DFT results

r²SCAN gives SrSbBiO6 [P312, #149] (-1.5% uniaxial strain along [11-20]) a static dielectric constant κ of 9.8.